First-principles data

With PET-OMAD-S (machine-learned potential), we obtain for hexagonal Ag2PdSn [P-6m2] a formation energy of 0.10 eV per atom.
With PET-OMAD-S (machine-learned potential), we obtain for hexagonal Mg3YSc3 [P63/m] a formation energy of -0.01 eV per atom.
Calculations on orthorhombic TiNb5Ta2C6 [Amm2] with PET-OMAD-S (machine-learned potential) yield a formation energy of -0.68 eV per atom.
Calculations on Ba2CrF6 [Cmce] with r²SCAN yield a formation energy of -3.72 eV per atom.